First-principles data

Calculations on Na3AlF6 in P21/c with PET-MAD corrected by r²SCAN, by classical dynamics yield an Arrhenius activation energy of sodium diffusivity with 2% of sodium sites unoccupied from MD simulations using a DFT-corrected machine-learning potential of 0.40 eV.
With PET-MAD corrected by r²SCAN+rVV10, by classical dynamics, we obtain for NaCaScBr6 in No. 43 (element: Na, temperature: 600, vacancies: 2) an Arrhenius activation energy of sodium diffusivity with 2% of sodium sites unoccupied from MD simulations using a DFT-corrected machine-learning potential of 0.33 eV.